With r2SCAN+rVV10, we obtain for the etch step *ReF3 + *F → ReF4(g) (the Re is an adatom, and takes F from the terrace) on Re(0001) with a terrace F coverage of 3.8 nm⁻² (in-plane supercell area: 1.05 nm2) (remark: the open-shell product is less sure) a zero-point energy correction to the reaction energy, products separated of -0.01 eV.

With ωB97M-V//ωB97X-D3(BJ), we obtain for gaseous SbS2 (name: antimony disulfide) (remark: spin-contaminated) a S 3p contribution to the orbital from which the electron is removed in vertical ionisation of 84 %, a Sb 5s contribution to the orbital from which the electron is removed in vertical ionisation of 7 %, a Sb 5p contribution to the orbital from which the electron is removed in vertical ionisation of 7 % and a root-mean-square (RMS) radius of the orbital from which the electron is removed in vertical ionization of 1.9 angstrom.

With DFT-r2SCAN, we obtain for H interstitial in amorphous Ga-Zn-O (Ga:Zn = 5:1) (E$_{F}$ at CBM, ½H$_{2}$ as reference state, 174-atom structure no. 7) (remark: a learned potential made the glass; the activation energy is too high, to judge by measurements) an E$_{form}$,min + E$_{mig}$ (long-range), charge +1 of 0.83 eV.

With PBEsol + Boltzmann transport with electron-phonon scattering, we obtain for Li$_{3}$Pb (space group Fm$\bar{3}$m) (remark: the same calculation in r2SCAN missed its lab check on Hall coefficients for a constant mean free path) an ordinary low-field Hall coefficient R$_{H}$ at 295 K (negative for electrons) of 3.30 ×10⁻¹⁰ m³/C and a 295 K carrier Hall mobility (phonon scattering only) of 22 cm²/(V s).

Calculations on an O atom (bonded to 3 In; 3.06 Å from the defect) at an O vacancy holding one H (charge +1; as H on metal; the missing O was bonded to 2 In and 1 Zn; nearest metals In at 1.9 Å, In at 2.0 Å, In at 3.2 Å, Zn at 3.4 Å and In at 3.4 Å) in amorphous InGaZnO$_{4}$ with a low mass density of 5.53 g cm⁻³ with HSE06 on r2SCAN geometries (remark: such values missed their lab check; a learned potential made the glass; includes a lasting rearrangement of the glass) yield a ¹⁷O quadrupole coupling C_Q (eQV_zz/h) of 4.55 MHz.

With ωB97X-D3(BJ), we obtain for gaseous BaI2 (name: barium diiodide) a vibrational wavenumber in the harmonic approximation (mode 1 out of 3, lowest first) of 22 cm⁻¹, a vibrational wavenumber in the harmonic approximation (mode 2 out of 3, lowest first) of 146 cm⁻¹ and a vibrational wavenumber in the harmonic approximation (mode 3 out of 3, lowest first) of 189 cm⁻¹.

With G0W0@r2SCAN + r2SCAN relaxation energies, we obtain for Si on F's site in rhombohedral YOF (space group R-3m) (remark: a charge may not be stable; the host's gap may be too narrow; not converged with the cell's size; not checked against measurements) a trap level E$_{t}$ − E$_{v}$ (1-/2-) of 6.07 eV.

Calculations on the silylation channel of the gas-phase WCl$_{5}$ + SiH$_{4}$ reaction leading to W(SiH$_{3}$)Cl$_{4}$ + HCl with ωB97M-V//ωB97X-D3(BJ) yield an Eckart tunneling coefficient of the highest-lying transition state at 100 °C of 1.1, an Eckart tunneling coefficient of the highest-lying transition state at 200 °C of 1, an Eckart tunneling coefficient of the highest-lying transition state at 300 °C of 1 and an Eckart tunneling coefficient of the highest-lying transition state at 400 °C of 1.